DFT results

[GGA-PBE] hafnium diselenide (HfSe₂) (P6₃/mmc, no. 194), sheet, 4 monolayers: valence band maximum below the vacuum level = 5.74 eV
[DFT-LDA] hcp elemental silver (0001) surface, 18.8 Å slab: E_vac − E_F = 4.90 eV; vs experiment: Ag (phase not stated): work function 4.3 eV (in vacuum)
[r2SCAN+SOC] PaPt₃ (0001) surface (P6₃/mmc, no. 194), 10.1 Å slab (remark: doubtful: it includes the strain energy of another functional's geometry): surface energy σ = 1.47 J/m²
[PBE+D3(BJ)] ordered Sb₂Se₀.₅Te₂.₅ (Cm, no. 8), sheet, 2 monolayers: conduction-band effective mass = 0.10 m₀
[GGA-PBEsol] ordered HgS₀.₆Se₀.₄ (112̄0) surface (R3m, no. 160), 4.2 Å slab: mean nearest-neighbour distance = 2.474 Å, film thickness (nucleus to nucleus) = 2.711 Å, shortest nearest-neighbor distance = 2.414 Å
[vdW-DF-cx] GeSiS₂Se₂ (P1, no. 1), selenium-site bromine (Br_Se), site fraction 1/12: total spin moment m_s of the cell = 1 Bohr magnetons, maximum atom-resolved spin moment = 0.222 Bohr magnetons
[rSCAN] ordered Si₀.₃₇₅Ge₀.₆₂₅ (P4̄3m, no. 215) (remark: doubtful: it includes the strain energy of another functional's geometry): ΔE_f = 0.02 eV/atom
[r2SCAN+SOC] Y₃InGa₂N₆ (Cm, no. 8) (remark: doubtful: it includes the strain energy of another functional's geometry): ΔE_f = -0.93 eV/atom
[GGA-PBE] cesium lead tribromide (CsPbBr₃) (I4/mcm, no. 140): lattice parameter a = 8.322 Å, lattice parameter c = 12.15 Å, ρ = 4.577 g/cm³, mean nearest-neighbour distance = 3.178 Å, shortest nearest-neighbor distance = 3.030 Å; vs experiment: CsPbBr3 (orthorhombic, Pnma): density 4.86 g/cm³
[r²SCAN] MgZnSi₂P₄ (P2₁, no. 4): harmonic average of the effective mass of holes over crystal directions = 0.411 m₀
[r²SCAN] Mo₃Si₅C₈ (P3m1, no. 156), carbon-site nitrogen (N_C) (site 4 of 8), N doping level: 4.17%: lattice parameter a = 3.086 Å, lattice parameter c = 21.82 Å, avg. dopant–NN distance (4 neighbors) = 1.939 Å, atomic volume change ΔΩ/Ω_0 = -0.585 %
[optB86b-vdW] Tl3AsSe4 (I-43m): V/N = 29.7 Å^3/atom
[DFT-LDA] PtNiSi (P3m1, no. 156), neutral nickel monovacancy (V_Ni) (13-fold site), cell size N_atoms = 24: average DOS within approximately ±0.4 eV of the Fermi level = 0.364 states/eV per atom
[GGA-PBE] PtPdSi (F-43m), Al substituting for Si, 1 in 8: average DOS within approximately ±0.4 eV of the Fermi level = 0.372 states/eV per atom
[HSE06@PBE] lithium nitride hydride (Li₄NH) (I4₁/a, no. 88), (110)-oriented surface, 8.5 Å slab: electron affinity χ = 1.38 eV
[GGA-PBEsol] D03 triiron silicide (110) surface, 3.9 Å slab: mean nearest-neighbour distance = 2.384 Å, film thickness (nucleus to nucleus) = 2.225 Å, shortest nearest-neighbor distance = 2.381 Å
[GGA-PBE] PdAuSn₈ (C2, no. 5): average DOS within approximately ±0.4 eV of the Fermi level = 0.399 states/eV per atom
[PET-OMat-S (machine-learned potential)] ReSTe (I-4m2), neutral S on the Re site, 24-atom cell, from the pure elements: defect formation energy = 3.12 eV
[LAK] PbHgSeTe (P63mc), sheet, 1 layer (remark: doubtful): electron affinity χ = 5.32 eV
[r2SCAN+rVV10] IGZO (InGaZnO₄) (R3m, no. 160), (112̄0)-oriented surface, 6.7 Å slab: valence band maximum below the vacuum level = 6.54 eV
[PET-MAD-S 1.6 (machine-learned potential)] Cs₄Hg₂Te₃S (Pm, no. 6): bulk modulus = 12 GPa
[MACE-MPA-0 (machine-learned potential)] Mg₂CdZnO₄ (P4/mmm, no. 123): shear modulus (VRH average) = 68.67 GPa, E_Hill = 178.0 GPa, C11 = 221.7 GPa, C12 = 110.3 GPa, C13 = 108.0 GPa, C33 = 215.3 GPa
[GGA-PBEsol] TiGeO₄ (Cmmm, no. 65), germanium-site palladium (Pd_Ge), site fraction 1/4: substitution energy E_sub = 3.92 eV
[DFT-LDA] Si₂C₃ (001) surface (C2/m, no. 12), 12.7 Å slab (remark: doubtful: it includes the strain energy of another functional's geometry): surface energy σ = 1.70 J/m²
[PBE+D3(BJ)] ordered CdS₀.₅Te₀.₅ (P3m1, no. 156), cadmium-site aluminum (Al_Cd) (next to 1 S and 3 Te), Al doping level: 12.5%: theoretical maximum bandgap in the neighbourhood of the Fermi energy = 0.449 eV, theoretical HOMO-LUMO energy gap ΔE_HL = 0.000 eV
[GGA-PBEsol] PbGe₇ (Pmm2, no. 25), neutral lithium at an interstitial site (Liᵢ), cell size N_atoms = 32: average DOS within approximately ±0.4 eV of the Fermi level = 0.151 states/eV per atom
[GGA-PBE] cesium monoxide (Cs₂O), (11-20) film, roughly 8 Å in thickness, outermost Cs sites occupied by Rb: electron affinity χ = 1.45 eV
[PBEsol+D3(BJ)] pyrite-type silicon diphosphide (Pa3̄, no. 205), neutral silicon-on-phosphorus antisite (Si_P), P-rich limit, 24-atom supercell (remark: doubtful: it includes the strain energy of another functional's geometry): defect formation energy = 1.69 eV
[SCAN] In₂AlPAs₂ (010) surface (Imm2, no. 44), 6.2 Å slab: electron affinity χ = 4.44 eV
[HSE06@PBE] Ga2AlP3 (I-4m2), (100) surface, 5.8 Å film: theoretical electronic band gap = 1.08 eV
[DFT-LDA] ZrTa₃C₄ (Pm3̄m, no. 221) (remark: doubtful: it includes the strain energy of another functional's geometry): formation energy referenced to the Fm3̄m phases of TaC and ZrC = -6.401 meV/atom
[PET-OMat-S (machine-learned potential)] Hf₂TiNiSi₄ (Pm, no. 6): ΔE_f = -0.53 eV/atom